Computed values

[LDA] MgCd₂C₃N₆ (#12) (remark: doubtful: it includes the strain energy of another functional's geometry): ΔE_mix vs. R3̄m MgCN₂ and R3̄m CdCN₂ = 2.276 meV/atom